DFT results

Formula	Symmetry	Case	Theory	Remark	E_form [eV]
InGaZnO4	R3m	neutral In vacancy, 28-atom cell, from the pure elements	LAK	doubtful: it includes the strain energy of another functional's geometry	9.58